DFT results

Compound & Symmetry & System & Theory & Remark & DOS near E$_F$ (about ±0.2 eV) [states/eV per atom] \\
\hline
PdTaF$_6$ & No. 225 & at 4 GPa & PBEsol & doubtful: the average over energy may be far from the value at the Fermi level itself, and can even change the other way & 0.912 \\